Calculated properties

| compound | symmetry | functional | remark | energy of mixing from CaFAt and CaClAt in the P4/nmm structure [meV/atom] |
|---|---|---|---|---|
| At2 Ca2 Cl1 F1 | P4̄m2, tetragonal | r2SCAN+D3(BJ)-ATM | doubtful: the cell and its end members may not have kept one structure | 97.58 |